Compound  Space group  System  Method  Result
monoclinic SrGaTaO5  C2/c  at T = 600 K  r2SCAN  median heat-carrier MFP 7.6 nm; v_median of heat-carrying phonons 2.8 km s⁻¹; median lifetime of heat-carrying phonons 2.5 ps
tetragonal Mg4TeSe2S  P-4m2  -  r²SCAN+rVV10  298 K rms displacement ⟨u_c²⟩^(1/2) of sulfur atoms 0.119 angstrom; u_rms of S perpendicular to c at 298 K 0.106 angstrom
cubic Cr4GeSe8  F-43m  -  r2SCAN  √⟨u²⟩ per Cartesian component for Cr at 298 K 0.092 angstrom; √⟨u²⟩ per Cartesian component for Ge at 298 K 0.087 angstrom; √⟨u²⟩ per Cartesian component for Se at 298 K 0.092 angstrom
rhombohedral CdSnF6  R-3  -  r2SCAN  cadmium phonon band centre 133 1/cm; tin phonon band centre 220 1/cm; fluorine phonon band centre 294 1/cm
InBr2  Pnna  -  r²SCAN and r²SCAN+rVV10  static dielectric constant 13
cubic Zn3Sb4O6F6  I-43m  holes  r²SCAN with spin–orbit coupling  maximum S²σ/τ at room temperature 29 ×10¹⁰ W/(m K² s); maximum S²σ/τ at 600 K 43 ×10¹⁰ W/(m K² s); maximum S²σ/τ at 900 K 47 ×10¹⁰ W/(m K² s)
Na3LiP2O7  C2221  -  r2SCAN  frequency of the highest phonon mode 1199 1/cm; highest long-wavelength LO phonon frequency ω_LO 1199 1/cm; mean phonon frequency 442 1/cm; Debye characteristic temperature from the first moment of the phonon spectrum 849 K; width of the widest forbidden frequency range between phonon bands 151 1/cm; zero-point vibrational energy 82.3 meV/atom
tetragonal Ba3In2O6  I4/mmm  -  r²SCAN with spin–orbit coupling  intrinsic carrier conc. (T = 900 K) 2.1e+16 cm⁻³
BaRu2Ge2  Fddd  holes  HSE06 with spin–orbit coupling  maximum S²σ/τ at room temperature 16 ×10¹⁰ W/(m K² s); maximum S²σ/τ at 600 K 27 ×10¹⁰ W/(m K² s); maximum S²σ/τ at 900 K 30 ×10¹⁰ W/(m K² s)
rhombohedral La6BiO12  R-3  -  r2SCAN  average on-site IFC (La) 143 N/m; average on-site IFC (Bi) 381 N/m; average on-site IFC (O) 110 N/m
orthorhombic Sr4Mn3O10  Cmce  -  r²SCAN+U  √⟨u²⟩ per Cartesian component for Sr at 298 K 0.087 angstrom; √⟨u²⟩ per Cartesian component for Mn at 298 K 0.061 angstrom; √⟨u²⟩ per Cartesian component for O at 298 K 0.091 angstrom
rock-salt scandium monosulphide  Fm-3m  -  r2SCAN  energy below which phonons contribute half of the electrical resistivity at 77 K 14 meV
tetragonal LaAuO  P4/nmm  -  r2SCAN  lanthanum phonon band centre 135 1/cm; gold phonon band centre 47 1/cm; oxygen phonon band centre 368 1/cm
tetragonal CeFeGe3  I4mm  -  r2SCAN  vibrational free energy at 50 K 29 meV/atom; vibrational free energy at 100 K 25 meV/atom; vibrational free energy at 200 K 5 meV/atom; vibrational free energy at 298 K -27 meV/atom; vibrational free energy at 600 K -166 meV/atom; vibrational free energy at 1000 K -409 meV/atom
triclinic tellurium(IV) oxide (TeO2)  P-1  electrons  r²SCAN with spin–orbit coupling  Seebeck coefficient S at T = 900 K and doping concentration 1e+18 cm⁻³ -728 μV K⁻¹; Seebeck coefficient S at T = 900 K and doping concentration 1e+19 cm⁻³ -530 μV K⁻¹; Seebeck coefficient S at T = 900 K and doping concentration 1e+20 cm⁻³ -334 μV K⁻¹; Seebeck coefficient S at T = 900 K and doping concentration 1e+21 cm⁻³ -150 μV K⁻¹
AgCdGaTe3  Cm  -  HSE06 with spin–orbit coupling  undoped Seebeck coefficient along the best-conducting direction at room temperature -181 μV K⁻¹; undoped Seebeck coefficient along the best-conducting direction at 600 K -119 μV K⁻¹; undoped Seebeck coefficient along the best-conducting direction at 900 K -110 μV K⁻¹; intrinsic S at room temperature along the principal axis with the second-largest σ -713 μV K⁻¹; intrinsic S at T = 600 K along the principal axis with the second-largest σ -370 μV K⁻¹; intrinsic S at T = 900 K along the principal axis with the second-largest σ -238 μV K⁻¹